{"formula": "monoclinic HfO2", "sg": "P21/c", "case": "Y on Hf's site next to interstitial Cu, charge -1, spin 1/2, about C1 symmetry, nucleus: O with 4 Hf at 2.10 to 2.32 Å, 2.88 Å from the atom with the most spin", "xc": "HSE06", "remark": "this charge is never the stable one", "isotropic part of the ¹⁷O hyperfine tensor [MHz]": -15.9, "anisotropic part b of the ¹⁷O hyperfine interaction (A∥ = a_iso + 2b) [MHz]": -7.60, "¹⁷O nuclear quadrupole coupling e²Qq/h [MHz]": -0.52, "η_EFG": 0.73, "∫(ρ↑ − ρ↓) dV over the atom's Voronoi cell [electrons]": 0.068, "net s-electron spin within the atom's projector augmented-wave sphere [electrons]": 0.002}